Calculated properties

Within WC, hcp magnesium metal is found to have a ρλ figure of merit for basal-plane transport of 9.756 10⁻¹⁶ Ω m² and a ρλ along the c-axis of 8.978 10⁻¹⁶ Ω m². PdIr$_{2}$Zr (P4/mmm) (lattice parameters set to ZrIr$_{2}$Ni values) was studied in BEEF-vdW, where its ρλ figure of merit for basal-plane transport equals 8.167 10⁻¹⁶ Ω m² and its ρλ along the c-axis equals 10.64 10⁻¹⁶ Ω m². Pt$_{3}$CaB (P4mm) was studied in PBEsol, where its ρλ figure of merit for basal-plane transport equals 17.28 10⁻¹⁶ Ω m², its ρλ along the c-axis equals 12.91 10⁻¹⁶ Ω m², its Hill-averaged Poisson ratio equals 0.399, its polycrystalline longitudinal elastic wave velocity v$_{l}$ equals 4.095 km s⁻¹, its polycrystalline transverse sound velocity equals 1.682 km s⁻¹ and its Debye temperature Θ$_{D}$ from the average sound velocity equals 227.8 K. CuLi$_{2}$ (I4/mmm) was studied in r2SCAN, where its ρλ figure of merit for basal-plane transport equals 7.613 10⁻¹⁶ Ω m² and its ρλ along the c-axis equals 10.91 10⁻¹⁶ Ω m². Sn$_{2}$InZr (P4/mmm) was studied in r2SCAN, where its ρλ figure of merit for basal-plane transport equals 9.591 10⁻¹⁶ Ω m² and its ρλ along the c-axis equals 9.381 10⁻¹⁶ Ω m². AlAgPdPt (P4mm) was studied in r2SCAN, where its ρλ figure of merit for basal-plane transport equals 12.76 10⁻¹⁶ Ω m² and its ρλ along the c-axis equals 9.337 10⁻¹⁶ Ω m². CuNi$_{2}$Ta (P4/mmm) was studied in PBEsol, where its ρλ figure of merit for basal-plane transport equals 8.031 10⁻¹⁶ Ω m² and its ρλ along the c-axis equals 10.50 10⁻¹⁶ Ω m². NiCuYB$_{2}$C (I$\bar{4}$m2) was studied in PBEsol, where its ρλ figure of merit for basal-plane transport equals 9.303 10⁻¹⁶ Ω m², its ρλ along the c-axis equals 13.88 10⁻¹⁶ Ω m², its Hill-averaged Poisson ratio equals 0.310, its polycrystalline longitudinal elastic wave velocity v$_{l}$ equals 6.792 km s⁻¹, its polycrystalline transverse sound velocity equals 3.562 km s⁻¹ and its Debye temperature Θ$_{D}$ from the average sound velocity equals 535.3 K. Within PBEsol, AlZnIr$_{2}$ (P4/mmm) is found to have a ρλ figure of merit for basal-plane transport of 10.54 10⁻¹⁶ Ω m², a ρλ along the c-axis of 12.47 10⁻¹⁶ Ω m², a Hill-averaged Poisson ratio of 0.288, a polycrystalline longitudinal elastic wave velocity v$_{l}$ of 5.211 km s⁻¹, a polycrystalline transverse sound velocity of 2.843 km s⁻¹ and a Debye temperature Θ$_{D}$ from the average sound velocity of 398.0 K. V2Ta3 (R-3m) was studied in PBEsol, where its ρλ figure of merit for basal-plane transport equals 5.968 10⁻¹⁶ Ω m², its ρλ along the c-axis equals 5.226 10⁻¹⁶ Ω m², its Hill-averaged Poisson ratio equals 0.377, its polycrystalline longitudinal elastic wave velocity v$_{l}$ equals 4.496 km s⁻¹, its polycrystalline transverse sound velocity equals 1.997 km s⁻¹ and its Debye temperature Θ$_{D}$ from the average sound velocity equals 267.2 K. Within r2SCAN, TaScMg (I4mm) (lattice parameters set to MgScZr values) is found to have a ρλ figure of merit for basal-plane transport of 12.19 10⁻¹⁶ Ω m² and a ρλ along the c-axis of 59.27 10⁻¹⁶ Ω m². TaCaN$_{2}$ (R$\bar{3}$m) was studied in r2SCAN, where its ρλ figure of merit for basal-plane transport equals 9.444 10⁻¹⁶ Ω m² and its ρλ along the c-axis equals 20.68 10⁻¹⁶ Ω m².